## zircon-type yttrium orthovanadate, temperature: 300
r2SCAN meta-GGA results
lattice contribution to the c-axis thermal conductivity at 300 K from Boltzmann transport theory at the r2SCAN level: 11.56 W m-1 K-1
lab value: thermal conductivity 9.5 W/(m K) (single crystal, along c, undoped, approximate literature average)

## Hf3SnO8 in P2, temperature: 300, grain: 1
r2SCAN meta-GGA results
lattice contribution to the c-axis thermal conductivity at 300 K from Boltzmann transport theory at the r2SCAN level: 12.74 W m-1 K-1

## AlSiCN in Pmn21, temperature: 300
r2SCAN meta-GGA results
lattice contribution to the c-axis thermal conductivity at 300 K from Boltzmann transport theory at the r2SCAN level: 234.38 W m-1 K-1

## MgGeAs2 in I-42d
r2SCAN meta-GGA results
lattice contribution to the c-axis thermal conductivity at 300 K from Boltzmann transport theory at the r2SCAN level: 17.08 W m-1 K-1

## Sc3InS6 in I4_1/amd, temperature: 300
r2SCAN meta-GGA results
lattice contribution to the c-axis thermal conductivity at 300 K from Boltzmann transport theory at the r2SCAN level: 5.87 W m-1 K-1

## CdAl4As4Se in Cm, temperature: 300
r2SCAN+rVV10 results
lattice contribution to the c-axis thermal conductivity at 300 K from Boltzmann transport theory at the r2SCAN level: 9.68 W m-1 K-1

## titanium(IV) carbonate in Pa-3, temperature: 300
r2SCAN meta-GGA results
lattice contribution to the c-axis thermal conductivity at 300 K from Boltzmann transport theory at the r2SCAN level: 1.40 W m-1 K-1

## half-Heusler ScPtSb, temperature: 300
r2SCAN meta-GGA results
lattice contribution to the c-axis thermal conductivity at 300 K from Boltzmann transport theory at the r2SCAN level: 12.10 W m-1 K-1
increase in κ_L from natural abundance to isotopically pure at 300 K in r2SCAN: 0.6 %

## Zn3Al2Te6 in C2, temperature: 300
r2SCAN+rVV10 results
lattice contribution to the c-axis thermal conductivity at 300 K from Boltzmann transport theory at the r2SCAN level: 5.87 W m-1 K-1

## AgGaSnS4 in I-4, temperature: 300
r2SCAN+rVV10 results
lattice contribution to the c-axis thermal conductivity at 300 K from Boltzmann transport theory at the r2SCAN level: 1.48 W m-1 K-1

## Cu4HfSe4 in P-43m, temperature: 300
r2SCAN meta-GGA results
lattice contribution to the c-axis thermal conductivity at 300 K from Boltzmann transport theory at the r2SCAN level: 2.40 W m-1 K-1

## MgCd2Te3 in Imm2, temperature: 300, grain: 20
r2SCAN+rVV10 results
lattice contribution to the c-axis thermal conductivity at 300 K from Boltzmann transport theory at the r2SCAN level: 4.17 W m-1 K-1

## KLiCdTe2 in I-4m2, temperature: 300
r2SCAN+rVV10 results
lattice contribution to the c-axis thermal conductivity at 300 K from Boltzmann transport theory at the r2SCAN level: 0.66 W m-1 K-1

## InGeSe in R-3m
r2SCAN+rVV10 results
lattice contribution to the c-axis thermal conductivity at 300 K from Boltzmann transport theory at the r2SCAN level: 1.93 W m-1 K-1
κ-weighted median phonon MFP (r2SCAN, BTE, 300 K): 94.7 nm
four-phonon (4ph) share of scattering among the phonons responsible for heat transport at 300 K from the Peierls–Boltzmann equation in r2SCAN: 12.8 %

## Mg2SeS in Pna21, temperature: 300
r2SCAN meta-GGA results
lattice contribution to the c-axis thermal conductivity at 300 K from Boltzmann transport theory at the r2SCAN level: 12.47 W m-1 K-1

## Cu2MgSnTe4 in I-4, temperature: 300
r2SCAN+rVV10 results
lattice contribution to the c-axis thermal conductivity at 300 K from Boltzmann transport theory at the r2SCAN level: 6.30 W m-1 K-1

## Ba2(CN2)F2 in Cmce, temperature: 300
r2SCAN meta-GGA results
lattice contribution to the c-axis thermal conductivity at 300 K from Boltzmann transport theory at the r2SCAN level: 2.87 W m-1 K-1

## B6O in R-3m, temperature: 300
r2SCAN meta-GGA results
lattice contribution to the c-axis thermal conductivity at 300 K from Boltzmann transport theory at the r2SCAN level: 199.71 W m-1 K-1

## Cd2Ge2AsP3 in C2, temperature: 300
r2SCAN+rVV10 results
lattice contribution to the c-axis thermal conductivity at 300 K from Boltzmann transport theory at the r2SCAN level: 10.83 W m-1 K-1

## chalcopyrite BeSnP2, temperature: 300, grain: 1000
r2SCAN meta-GGA results
lattice contribution to the c-axis thermal conductivity at 300 K from Boltzmann transport theory at the r2SCAN level: 32.98 W m-1 K-1

## AgMg2InSe4 in Pmn2_1, temperature: 300
r2SCAN meta-GGA results
lattice contribution to the c-axis thermal conductivity at 300 K from Boltzmann transport theory at the r2SCAN level: 2.19 W m-1 K-1

## B4 magnesium selenide, temperature: 300, grain: 1
r2SCAN meta-GGA results
lattice contribution to the c-axis thermal conductivity at 300 K from Boltzmann transport theory at the r2SCAN level: 27.44 W m-1 K-1

## CuZnGaSe3 in Cm, temperature: 300
r2SCAN+rVV10 results
lattice contribution to the c-axis thermal conductivity at 300 K from Boltzmann transport theory at the r2SCAN level: 8.54 W m-1 K-1

## Zn3BeS4 in I-42m, temperature: 300
r2SCAN meta-GGA results
lattice contribution to the c-axis thermal conductivity at 300 K from Boltzmann transport theory at the r2SCAN level: 19.67 W m-1 K-1